DFT results

InGaAs2(001)/calcium monosilicide interface by r2SCAN with HSE06 band edges (remark: this method failed a lab check: a barrier's change between two contacts on one III–V crystal; this method failed a lab check: a barrier's change between two nitrides or other such compounds on Si or Ge) -> n-SBH -0.39 eV, p-SBH 0.91 eV
orthorhombic perovskite barium titanate (010) on a KDyS2(10-14) substrate by r2SCAN+rVV10 -> work of separation W_sep 0.97 J/m^2, minimum interfacial distance 2.20 angstrom, dipole-induced potential shift at the interface -0.67 eV
1L tungsten diselenide covered by Ga2Sn2O7 by r2SCAN with hybrid band edges (remark: a learned potential made the glass; this method failed its lab check) -> CBO (Ga2Sn2O7 − WSe2) -1.832 eV, VBO (WSe2 − Ga2Sn2O7) 3.447 eV
yttrium oxyfluoride (0001)/cubic germanium telluride (111) heterointerface by r2SCAN+rVV10 with HSE06 band edges -> VBO (YOF − GeTe) -3.39 eV, CBO (YOF − GeTe) 2.99 eV
P42/nmc HfO2(100) on P42/mnm TiO2(110) by r2SCAN+rVV10 with HSE06 band edges -> VBO (HfO2 − TiO2) -0.46 eV, CBO (HfO2 − TiO2) 2.47 eV
P31c Si3N4(10-10) on Im-3m Fe(110) by r2SCAN+rVV10 (remark: this method missed its lab check) -> out-of-plane high-frequency dielectric constant of the film 4.07
alumina with an Al3Si overlayer by DFT (r2SCAN) (remark: a learned potential made the glass) -> Φm of the separated electrode 4.223 eV, unrelaxed work of adhesion 1.802 J/m^2
molybdenum disilicide (101) covered by potassium(110) by r2SCAN+rVV10 -> work of separation W_sep 1.31 J/m^2, work of adhesion (limited to the metal's work of cohesion) 0.26 J/m^2, contact angle 0 deg, interface spacing 2.41 angstrom